Computed values

Cd$_{3}$Mg$_{2}$Se$_{2}$Te$_{3}$ [Imm2], neutral Cd vacancy (VCd) (site 1 of 3), 30 atoms per supercell | MS1 (remark: doubtful: the moment doesn't fit the electron count, so bands are partly filled on this k-mesh) | total magnetic moment per cell 1.447 Bohr magnetons | largest atomic spin magnetic moment 0.236 Bohr magnetons
K2TiRuO6 [Fm-3m], neutral O vacancy, 40-atom cell | r2SCAN | density of states within about 0.4 eV of the Fermi energy 0.457 states/eV per atom
InN$_{6}$Sc$_{3}$Y$_{2}$ [C2], neutral Sc vacancy (VSc) (site 2 of 3), 36 atoms per supercell | PBEsol+SOC (remark: doubtful: the moment doesn't fit the electron count, so bands are partly filled on this k-mesh) | total magnetic moment per cell 2.171 Bohr magnetons | largest atomic spin magnetic moment 0.242 Bohr magnetons | maximum absolute site-resolved orbital moment m$_{orb}$ 0.002 Bohr magnetons
MnTa$_{3}$ [Pm-3n], neutral Ta-on-Mn antisite (TaMn), 32 atoms per supercell | PBEsol | density of states within about 0.4 eV of the Fermi energy 1.045 states/eV per atom
AsS$_{3}$Sc [P2$_{1}$/m] | rVV10 | atomic volume 22.0 Å³ per atom
PdRhScY [Imm2] | PET-MAD-S 1.6 (machine-learned potential) | Voigt–Reuss–Hill shear modulus 32.00 GPa | E$_{Hill}$ 87.02 GPa | ΔE$_{mix}$ vs. Fm-3m Sc$_{2}$RhPd and Fm-3m Y$_{2}$RhPd 36.64 meV atom⁻¹ | Poisson's ratio (Voigt–Reuss–Hill average) 0.359 | isotropic aggregate V$_{P}$ 4.410 km/s | transverse sound velocity v$_{t}$ of the polycrystalline aggregate 2.065 km/s
CuRhSnTi [F-43m], Zr at the Ti position (ZrTi), 1 out of 8 | r2SCAN | substitution energy -0.29 eV
Al$_{4}$As$_{2}$GaSb$_{3}$ [Cm] | PBEsol | median optical transition energy 3.624 eV
CaCu$_{4}$Mg$_{2}$ [I4/mmm] | HSE06 | theoretical VBM–CBM gap 0.00 eV
Ge$_{4}$VW [P4/mmm] | SevenNet-l3i5 (machine-learned potential) | E$_{form}$ 0.01 eV/atom
AuRh$_{2}$Ti$_{3}$ [P4/mmm], Zr at the Ti position (ZrTi) (next to 8 Rh and 4 Ti), 1 out of 12 | r2SCAN | substitution energy 0.56 eV
Mo$_{3}$Nb$_{2}$Ti [P4/mmm], Cr at the Nb position (CrNb), 1 out of 8 | PBEsol | substitution energy 0.56 eV
BaCoSi$_{2}$, film, in (100) orientation,, ~10 Å thick, indexed on the ordered crystal's axes, outermost Ba replaced by Ca | PBEsol | density of states within about 0.2 eV of the Fermi energy 0.772 states/eV per atom
CdI$_{2}$ [P-3m1], ultrathin sheet, 1 ML | r2SCAN+D3(BJ) | ionization energy 6.65 eV
Y2Pd6B [R-3m], (10-11) surface, 9.7 Å film | PET-OMat-S (machine-learned potential) (remark: doubtful) | surface formation energy 1.04 J/m^2
HfPt$_{4}$S$_{4}$Se$_{6}$ [Cm] | r2SCAN+D3(BJ) | atomic volume 21.5 Å³ per atom
NSb$_{2}$Sr$_{4}$, film, in (100) orientation,, ~10 Å thick, indexed on the ordered crystal's axes, outermost Sb replaced by P | PBEsol | work function φ 3.13 eV
N$_{2}$S$_{2}$SiV$_{2}$ [P-6m2], (11-20) slab, 4.5 Å thick | PBEsol | work function φ 5.75 eV
Cu$_{5}$GePt$_{2}$ [Pbam], (100) slab, 7.9 Å thick | PBEsol | work function φ 4.68 eV
AlCMoNb [P6$_{3}$mc], neutral Al vacancy (VAl), 32-atom cell, μ$_{i}$ = μ$_{i}$(pure element) | PBEsol (remark: doubtful) | defect formation energy 2.75 eV
CLaO [C2/m], As at the C position (AsC), 1 out of 8 | LDA (remark: doubtful: it includes the strain energy of another functional's geometry) | substitution energy 1.85 eV
Nb6WPt [I4/mmm], neutral Pt-on-W antisite, 32-atom cell, from the pure elements | PBEsol | defect formation energy -1.08 eV
Hg$_{2}$Se$_{7}$Zn$_{5}$ [Imm2], Cu at the Hg position (CuHg), 1 out of 4 | r2SCAN (remark: doubtful: the moment doesn't fit the electron count, so bands are partly filled on this k-mesh) | total magnetic moment per cell 0.664 Bohr magnetons | largest atomic spin magnetic moment 0.202 Bohr magnetons
CCr$_{5}$Ge$_{3}$ [P6$_{3}$/mcm] | r2SCAN | density of states within about 0.4 eV of the Fermi energy 0.647 states/eV per atom | spin polarisation in the vicinity of the Fermi level 21.22 % | largest atomic spin magnetic moment 2.255 Bohr magnetons
AlGa$_{3}$SeTe$_{5}$ [Cm], (010) slab, 4.1 Å thick | HSE06 | theoretical minimum direct energy gap 2.343 eV
RbSe [P31m], Bi substituting for Se (site 2 of 2), 1 in 18 | PBEsol | substitution energy 1.88 eV
Ga$_{8}$Mg$_{2}$Ni [P4/mmm], neutral Mg vacancy (VMg), 33 atoms per supercell | PBEsol | density of states within about 0.4 eV of the Fermi energy 0.366 states/eV per atom
CuGa$_{2}$Ni$_{3}$Zr$_{2}$ [P3m1], (11-20) slab, 6.1 Å thick | PBEsol | surface formation energy 2.09 J/m^2
GeS$_{3}$Se$_{3}$Sn$_{2}$ [P3m1], neutral S-on-Ge antisite (SGe), 36 atoms per supercell | r2SCAN+D3(BJ)-ATM+SOC | theoretical widest band gap in the vicinity of the Fermi level 0.401 eV | theoretical gap between the highest occupied and lowest unoccupied levels 0.401 eV
Pt$_{2}$ScZn [I4/mmm], neutral Zn-on-Sc antisite (ZnSc), 32 atoms per supercell | r2SCAN+SOC | density of states within about 0.4 eV of the Fermi energy 0.291 states/eV per atom
AgCaFTe [P4/nmm] | HSE06 | theoretical VBM–CBM gap 2.18 eV
ordered Ta$_{0.8}$Nb$_{0.2}$W [Cmmm] | PBEsol (remark: doubtful) | ΔE$_{mix}$ vs. I4/mmm Ta$_{2}$W$_{3}$ and I4/mmm Ta$_{2}$Nb$_{3}$ 4.316 meV atom⁻¹